With DFT-r2SCAN, we obtain for Mg3Au4Zn7 (space group C2/m) an ε_2 at 3 eV excluding the intraband (Drude) term of 11 and an ε_2 at 5 eV excluding the intraband (Drude) term of 3.4.
Calculations on orthorhombic Y-Ru-Rh compound Y6RuRh5 (space group Cmmm) with DFT-r2SCAN yield an ε_2 at 0.5 eV excluding the intraband (Drude) term of 74, an ε_2 at 0.75 eV excluding the intraband (Drude) term of 48, an ε_2 at 1 eV excluding the intraband (Drude) term of 33, an ε_2 at 1.25 eV excluding the intraband (Drude) term of 19, an ε_2 at 1.5 eV excluding the intraband (Drude) term of 14 and an ε_2 at 2 eV excluding the intraband (Drude) term of 9.3.